Calculated properties

Formula; Space group; Method; m_e* [m_0]
H₅AsP₂O₁₀; P1̄; rev-vdW-DF2; 1.00